Calculated properties

Q: What does r2SCAN ΔSCF on r2SCAN+rVV10 geometries give for a Br atom (bonded to Al of the surface; accepting an H bond from O) of reacted HBr (split into Br (on Al) and H (on O)) on hydroxyl-covered α-Al2O3(1-102) bearing 4.1 bridging and 4.1 terminal OH per nm² (surface coverage 0.82 nm⁻²) (remark: not checked against measurements; other products may be lower)?
A: The ΔBE(Br 3d5/2) vs. Br bonded to H in HBr(g) is -3.64 eV, the ΔBE_initial(Br 3d5/2) vs. Br bonded to H in HBr(g) is -1.74 eV and the final-state term of ΔBE(Br 3d5/2) vs. gas-phase HBr (reference Br bonded to H) is -1.90 eV.

Q: What does HSE06 ΔSCF on r2SCAN+rVV10 geometries give for a Br atom (bonded to Cu of the surface) of reacted HBr (split into Br (on Cu) and H (on O)) on bare Cu2O(111) (coverage 0.81 per nm²) (remark: not checked against measurements; another termination may be more stable; the surface is metastable, as it has a lower form; includes a rearrangement of the slab; other products may be lower)?
A: The ΔBE(Br 3d5/2) vs. Br bonded to H in HBr(g) is -3.89 eV.

Task: estimate the r2SCAN ΔSCF on r2SCAN+rVV10 geometries result for a Br atom (in Br4Ti; bonded to Ti, and to 3 Mo of the surface; one of 2 alike) of reacted TiBr4 (split into Br2Ti (on Mo) and 2 × Br (on Mo)) on clean Mo(110) (surface coverage 0.89 nm⁻²) (remark: not checked against measurements; other products may be lower).
Answer: ΔBE(Br 3d5/2) vs. Br bonded to Ti in TiBr4(g) (adsorbate-free surface work function Φ added) -1.53 eV, Br 3d5/2 BE shift, initial-state part (adsorbate-free surface WF added, reference: Br bonded to Ti in gas-phase TiBr4) 0.96 eV and Br 3d5/2 BE shift due to final-state effects, referenced to Br bound to Ti in TiBr4 vapor (WF of the adsorbate-free surface added to the BE) -2.49 eV

Q: What does HSE06 ΔSCF on r2SCAN+rVV10 geometries give for a Br atom (bonded to Si of the surface) of reacted HBr (split into Br (on Si) and H (on N)) on pristine β-Si3N4(10-10) (surface coverage 0.76 nm⁻²) (remark: not checked against measurements; other products may be lower)?
A: The ΔBE(Br 3d5/2) vs. Br bonded to H in HBr(g) is -1.82 eV.

Q: What does PBEsol ΔSCF on r2SCAN+rVV10 geometries give for a Br atom (bonded to Ti of the surface; accepting an H bond from O) of reacted HBr (split into Br (on Ti) and H (on O)) on chlorinated rutile TiO2(110), with 2.6 terminal Cl and 2.6 bridging Cl per nm² (surface coverage 0.87 nm⁻²) (remark: not checked against measurements; other products may be lower)?
A: The ΔBE(Br 3d5/2) vs. Br bonded to H in HBr(g) is -2.97 eV.